DFT results

Formula	System	Functional	Remark	Result
excess carbon atom in a-Ti$_{35}$Si$_{22}$N$_{43}$	single cell, highest saddle of the easiest percolating path, neighbours Si 1.87, Ti 1.97, Ti 1.98 Å, no ZPE	PBEsol on rescaled r2SCAN geometries	not checked against measurements; a cell of the glass isn't fully settled; the settled glass's own saddles weren't calculated, which makes the barrier unsure; for H in metallic glasses such barriers are mostly above the measured ones; a learned potential made the glass	E$_{P}$ per atom, from diamond 2.12 eV
an extra Ar atom in amorphous Ti35Al15N50	in one cell, at the highest saddle of the easiest endless path, with nearby atoms Ti 2.32, N 2.44, Al 2.51, N 2.52, N 2.57, Ti 2.59, Al 2.61 Å away, without zero-point energy	RPBE on rescaled r2SCAN geometries	not checked against measurements; a cell of the glass isn't fully settled; the settled glass's own saddles weren't calculated, which makes the barrier unsure; an unconverged hop may be higher; for H in metallic glasses such barriers are mostly above the measured ones; a learned potential made the glass	apparent activation energy of Ar permeation per atom, gas-phase reference 7.31 eV
excess chlorine atom in a-Ru$_{37}$Ta$_{37}$N$_{26}$	in one cell, at the highest saddle of the easiest endless path, with nearby atoms Ru 2.25, Ru 2.26, Ru 2.33, Ru 2.37, Ru 2.44, Ta 2.47 Å away, without zero-point energy	r2SCAN meta-GGA	not checked against measurements; an unconverged hop may be higher; for H in metallic glasses such barriers are mostly above the measured ones; a learned potential made the glass	per-atom activation energy of the permeation coefficient with Cl$_{2}$ gas as the reference state 3.54 eV
an extra C atom in amorphous Al60Ti40	in one cell, at the highest saddle of the easiest endless path, with nearby atoms Ti 1.97, Ti 1.97, Ti 2.00, Al 2.07 Å away, without zero-point energy	RPBE on rescaled r2SCAN geometries	not checked against measurements; for H in metallic glasses such barriers are mostly above the measured ones; a learned potential made the glass	E$_{P}$ per atom, from diamond 0.86 eV; diffusion energy barrier 1.99 eV
excess oxygen atom in a-Ti$_{60}$Ni$_{40}$	in one cell, at the highest saddle of the easiest endless path, with nearby atoms Ti 1.93, Ni 1.96, Ti 1.97, Ti 2.08 Å away, without zero-point energy	RPBE on rescaled r2SCAN geometries	not checked against measurements; for H in metallic glasses such barriers are mostly above the measured ones; a learned potential made the glass	E$_{a}$ per atom for permeation from triplet O$_{2}$(g) -3.17 eV; diffusion energy barrier 1.73 eV
excess hydrogen atom in a-TaC	ensemble average over cells, no zero-point contribution	PBEsol on rescaled r2SCAN geometries	not checked against measurements; for H in metallic glasses such barriers are mostly above the measured ones; a learned potential made the glass	per-atom activation energy of the permeation coefficient with H$_{2}$ gas as the reference state 0.90 eV
excess nitrogen atom in a-Ir$_{45}$Ta$_{55}$	in one cell, at the highest saddle of the easiest endless path, with nearby atoms Ta 1.93, Ir 1.97, Ta 2.16, Ta 2.22 Å away, without zero-point energy	r2SCAN meta-GGA	not checked against measurements; for H in metallic glasses such barriers are mostly above the measured ones; a learned potential made the glass	per-atom activation energy of the permeation coefficient with N$_{2}$ gas as the reference state 0.48 eV; diffusion energy barrier 3.20 eV
excess oxygen atom in a-Ru$_{46}$W$_{28}$N$_{26}$	single cell, highest saddle of the easiest percolating path, neighbours W 1.95, Ru 1.98, Ru 2.00 Å, no ZPE	r2SCAN meta-GGA	not checked against measurements; for H in metallic glasses such barriers are mostly above the measured ones; a learned potential made the glass	E$_{a}$ per atom for permeation from triplet O$_{2}$(g) -0.18 eV
excess carbon atom in a-Ti$_{35}$Al$_{15}$N$_{50}$	in one cell, at the highest saddle of the easiest endless path, with nearby atoms N 1.41, N 1.41, Ti 2.08, Ti 2.24, Ti 2.51 Å away, without zero-point energy	r2SCAN meta-GGA	not checked against measurements; the glass itself settled at a saddle, which makes this unsure; for H in metallic glasses such barriers are mostly above the measured ones; a learned potential made the glass	E$_{P}$ per atom, from diamond 2.85 eV
excess fluorine atom in a-Ta$_{50}$N$_{32}$O$_{18}$	single cell, highest saddle of the easiest percolating path, neighbours Ta 1.99, Ta 2.12, N 2.28 Å, no ZPE	PBEsol on rescaled r2SCAN geometries	not checked against measurements; for H in metallic glasses such barriers are mostly above the measured ones; a learned potential made the glass	per-atom activation energy of the permeation coefficient with F$_{2}$ gas as the reference state -1.23 eV; diffusion energy barrier 2.51 eV